Computed values

Compound	Space group	Case	Functional	Remark	Result
Hg2PF	R3m	-	PET-MAD-S 1.6 (machine-learned potential)	-	bulk modulus 40 GPa
tetragonal SrC2	#139	-	PBEsol	-	static dielectric constant 9.8
half-Heusler HfCoBi	-	-	PET-OMat-S (machine-learned potential)	-	volume 19.8 Å³ per atom
Be3ZnO4	Amm2	+0.75% uniaxial strain along [010]	HSE06@PBE	-	calculated band gap 5.44 eV
Mg2ZnO3	#12	(001) plane strained biaxially by -3%	PBEsol	-	energy relative to the unstrained cell 19.56 meV/atom; mean in-plane stress, positive in tension -11.38 GPa
kalsilite (KAlSiO4)	P63	-3% biaxial strain in the (11-20) plane	GLLB-SC	doubtful	hole mass (harmonic mean over directions) 2.388 m_e
HfSnO4	I41/a	-	PBEsol	-	density 8.940 g/cm³; mean distance to the nearest neighbour 2.011 Å; lattice constant a 5.059 Å; lattice constant c 10.48 Å; shortest distance from Sn to another atom 1.991 Å
ordered Ge0.5Sn0.5O2	#113	-	PBE	doubtful: the gap is so narrow that the bands may be inverted	electron effective mass 0.13 electron masses
Ga3AsSb2	Imm2	+0.5% uniaxial strain along [010]	PBE	-	volume 27.9 Å³ per atom
ScLuO3	#156	-	PBEsol	-	volume 11.5 Å³ per atom
ZrNF	#216	-	r2SCAN	-	shear modulus (Hill average) 76.14 GPa; Young's modulus (Hill average) 204.5 GPa; elastic constant C11 453.6 GPa; elastic constant C12 99.49 GPa; elastic constant C44 39.74 GPa
LiFeS2	#164	applied [0001]–[1-100] shear of +5.4%	PBEsol	-	calculated band gap 0.00 eV